According to r2SCAN meta-GGA, a neutral Ru-on-Nb antisite in NbMnRu2 (space group P4/mmm) (32-atom cell) has an average DOS within approximately ±0.4 eV of the Fermi level of 0.625 states/eV per atom, a spin polarization near the Fermi level of 51.36 %, a total magnetic moment per cell of 34.44 μB and a maximum spin magnetic moment on a single atom of 3.782 μB.

According to HSE06 hybrid DFT, a neutral C vacancy in Ti4SnC2Se (space group P-6m2) (32-atom cell) has an average DOS within approximately ±0.4 eV of the Fermi level of 0.408 states/eV per atom.

At the DFT-LDA level, PtSi2 (space group Fm-3m) shows an average DOS within approximately ±0.4 eV of the Fermi level of 0.336 states/eV per atom.

According to DFT-LDA, ScHf₅N₅ (space group P1̄) has an average DOS within approximately ±0.4 eV of the Fermi level of 0.329 states/eV per atom.

At the HSEsol level, a neutral Te vacancy (site 4 of 5) in Ge2BiInTe5 (space group P3m1) (36-atom cell) shows an average DOS within approximately ±0.4 eV of the Fermi level of 0.235 states/eV per atom.

According to r2SCAN meta-GGA, substitutional lithium on the iron site (Li_Fe) in L12 Fe₃Pt (space group Pm3̄m) (1 in 24) (remark: doubtful: the cells may differ in a second way, such as a distortion that only some of them made, so their differences needn't come from the stated change) has an average DOS within approximately ±0.4 eV of the Fermi level of 0.700 states/eV per atom and a spin polarization near the Fermi level of -69.84 %.

According to rMS-RPBEl, Hf3Si2 (space group P4/mbm) has an average DOS within approximately ±0.4 eV of the Fermi level of 0.655 states/eV per atom.

At the r2SCAN meta-GGA level, EuMg₂Sb₂ (space group P3̄m1) shows an average DOS within approximately ±0.4 eV of the Fermi level of 1.276 states/eV per atom, a spin polarization near the Fermi level of 98.39 % and a maximum spin magnetic moment on a single atom of 6.562 μB.